Simulation summary

## orthorhombic lithium gallium sulfide
PBE results
mass per unit volume: 2.84 g cm⁻³
energy relative to competing phases: -112 meV atom⁻¹
cohesive energy (E_coh): 3.63 eV/atom
measured: density = 2.94 g/cm³ (calculated X-ray density)

## VO(PO₄) (vanadium oxyphosphate) (C2)
r²SCAN+rVV10 results
magnetization M: 0.00 μ_B/atom

## GdNiAs (P6₃/mmc)
PBE results
mass per unit volume: 8.56 g cm⁻³
energy relative to competing phases: -22 meV atom⁻¹
cohesive energy (E_coh): 4.87 eV/atom
DOS at E_F: 0.37 per eV per atom

## Rb2Pb2S3 (C2/c)
HSE06 results
theoretical smallest direct gap: 2.54 eV

## Mn₅Co₃Si₂ (I4₁md)
r²SCAN+rVV10 results
volume: 11.9 Å³/atom

## Li₃MgNi₂O₆ (C2/m)
r²SCAN+U results
highest magnetic moment on any atom: 0.72 Bohr magnetons
J_s: 0.12 T
absolute DOS spin polarization at E_F: 100 %
FM stabilisation energy against the most favourable competing order: 9 meV per magnetic atom

## LiInSe₂ (lithium indium selenide) (R3̄m)
HSE06 results
heat of formation: -0.92 eV/atom

## LaCo (R-3m)
r²SCAN results
heat of formation: -0.03 eV/atom

## CaTaO₃ (Pnma)
r²SCAN results
centre of gravity of the occupied O p-orbital PDOS: -6.96 eV

## LuBiO₃ (Pnma)
r²SCAN+rVV10 results
mass per unit volume: 9.41 g cm⁻³
cohesive energy (E_coh): 5.63 eV/atom

## LiMnO2 (Pmmn), double counting: following, kelvin: 600
PBEsol+DMFT at 600 K, paramagnetic results
paramagnetic bandgap E_g calculated with DMFT: 1.8 eV
maximum single-axis long-lived local moment of the paramagnetic phase from DMFT: 3.9 Bohr magnetons
maximum instantaneous local moment along a single axis (DMFT): 3.96 Bohr magnetons

## Cs₂NiFe(CN)₆ (cesium nickel hexacyanoferrate(II)) (Fm3̄m)
r²SCAN+rVV10 results
highest magnetic moment on any atom: 1.68 Bohr magnetons
J_s: 0.09 T
FM stabilisation energy against the most favourable competing order: 0.0 meV per magnetic atom

## Li2AgTaO4 (P2/c)
r²SCAN results
heat of formation: -2.20 eV/atom

## CsCuPdF₆ (C2/c)
r²SCAN results
volume: 16.2 Å³/atom

## Na₅V₂N₂F₁₀ (P1̄)
r²SCAN+U results
highest magnetic moment on any atom: 1.67 Bohr magnetons
J_s: 0.04 T
FM stabilisation energy against the most favourable competing order: -108 meV per magnetic atom

## SrLa2F8 (P4/mmm)
r²SCANh results
volume: 17.6 Å³/atom

## Be11B2C5 (P3m1)
r²SCAN+rVV10 results
heat of formation: -0.22 eV/atom

## CsCl-type TmIr
r²SCAN results
remark: 4f moments left out
highest magnetic moment on any atom: 0.18 Bohr magnetons
J_s: 0.00 T
absolute DOS spin polarization at E_F: 0.0 %
FM stabilisation energy against the most favourable competing order: -3 meV per magnetic atom

## Ni₃Si(BO₃)₂(CO₃)₂ (R3̄)
r²SCAN results
remark: the magnetic order is undecided
highest magnetic moment on any atom: 1.68 Bohr magnetons
J_s: 0.14 T
FM stabilisation energy against the most favourable competing order: -5 meV per magnetic atom

## MnCoB (Fmmm)
PBE results
magnetization M: 0.75 μ_B/atom

## K2PbO2 (Cm)
r²SCAN results
volume: 22.6 Å³/atom

## Ba₂Ge (Pnma)
r²SCAN+rVV10 results
K_0: 25 GPa

## pyrochlore Ho₂V₂O₇
r²SCAN+U results
heat of formation: -3.24 eV/atom

## Li2CdSi (P63/mmc)
r²SCAN results
volume: 17.8 Å³/atom